Simulation summary

crystal, system, functional, remark, quadrupole coupling C_Q of ¹⁷O [MHz]
amorphous InGaZnO4, "O atom (bonded to 1 In and 2 Ga at 1.84 to 2.14 Å), defect-free, quenched sample 7", LAK on r²SCAN geometries, such values missed their lab check; a learned potential made the glass, 3.60